DFT results

RPBE on r²SCAN geometries gives vacancy-mediated migration of Li in ruthenium monosilicide [Pm-3m] (on Si's site, paired with a vacancy of Si) (remark: not checked against measurements; may not be converged with the cell's size) a vacancy–solute binding energy, positive for attraction of -0.31 eV.
RPBE on r²SCAN geometries predicts that La migration by the vacancy mechanism in VN [P-6m2] (on V's site, paired with a vacancy of V) (remark: not checked against measurements; a structure wasn't relaxed in its final electronic state) has a vacancy–solute binding energy, positive for attraction of 2.21 eV.
RPBE on r²SCAN geometries predicts that vacancy-mediated migration of Zn in niobium trialuminide [I4/mmm] (on Al's site, paired with a vacancy of Al) (remark: not checked against measurements) has a vacancy–solute binding energy, positive for attraction of -0.07 eV.
PBEsol on r²SCAN geometries gives vacancy-mediated migration of Re in niobium disilicide [P6222] (on Nb's site, paired with a vacancy of Nb) (remark: not checked against measurements) a vacancy–solute binding energy, positive for attraction of 0.34 eV.